Simulation summary

r²SCAN+rVV10 shifted to the HSE06 gap gives C16H16FNO3 (P21) a long-wavelength refractive index of 1.80, a high-frequency dielectric constant of 3.25, a real part of the complex refractive index at 589 nm of 1.90, a long-wavelength Δn of 0.357, a birefringence Δn at 589 nm of 0.474 and a νd of 9.1.
r²SCAN shifted to the HSE06 gap gives Zn2GaCr3Se8 (R-3m) a long-wavelength refractive index of 3.06, a high-frequency dielectric constant of 9.35, a real part of the complex refractive index at 589 nm of 3.93, a long-wavelength Δn of 0.017, a birefringence Δn at 589 nm of 0.126 and a direct absorption onset at α = 1 μm⁻¹ of 1.42 eV.
r²SCAN shifted to the HSE06 gap predicts that rhombohedral NaCrSe₂ (R-3m) has a long-wavelength refractive index of 2.77, a high-frequency dielectric constant of 7.68, a real part of the complex refractive index at 589 nm of 3.55, a long-wavelength Δn of 0.317, a birefringence Δn at 589 nm of 0.657 and a direct absorption onset at α = 1 μm⁻¹ of 2.07 eV.
r²SCAN shifted to the HSE06 gap gives rhombohedral WO₃ (R-3c) a long-wavelength refractive index of 2.61, a high-frequency dielectric constant of 6.82, a real part of the complex refractive index at 589 nm of 2.91, a long-wavelength Δn of 0.034, a birefringence Δn at 589 nm of 0.043 and a direct absorption onset at α = 1 μm⁻¹ of 2.53 eV. In the lab, WO3 (P21/c) shows a refractive index of 2.3, an electronic permittivity of 5 (300 K) and a size of the birefringence of 0.42 (single crystal, 298 K, maximum birefringence, modified Chaulnes method).
r²SCAN shifted to the HSE06 gap predicts that CuAl(SO4)2 (C2/m) has a long-wavelength refractive index of 1.60, a high-frequency dielectric constant of 2.57, a real part of the complex refractive index at 589 nm of 1.62, a long-wavelength Δn of 0.017, a birefringence Δn at 589 nm of 0.017 and a νd of 69.
r²SCAN+rVV10 shifted to the HSE06 gap gives TlAgPaTe3 (Cmcm) a long-wavelength refractive index of 2.90, a high-frequency dielectric constant of 8.43, a real part of the complex refractive index at 589 nm of 3.25, a long-wavelength Δn of 0.129, a birefringence Δn at 589 nm of 0.211 and a direct absorption onset at α = 1 μm⁻¹ of 2.07 eV.
r²SCAN+U shifted to the HSE06 gap gives tetragonal GeMoO₄ (I4₁md) a long-wavelength refractive index of 2.56, a high-frequency dielectric constant of 6.55, a real part of the complex refractive index at 589 nm of 1.98, a long-wavelength Δn of 0.133, a birefringence Δn at 589 nm of 0.094 and a direct absorption onset at α = 1 μm⁻¹ of 1.15 eV.
r²SCAN shifted to the HSE06 gap predicts that CsMoF7 (Pa-3) has a long-wavelength refractive index of 1.62, a high-frequency dielectric constant of 2.63, a real part of the complex refractive index at 589 nm of 1.64, a νd of 40, a direct absorption onset at α = 1 μm⁻¹ of 5.37 eV and a calculated blueshift of the absorption onset from the bandgap of 0.01 eV.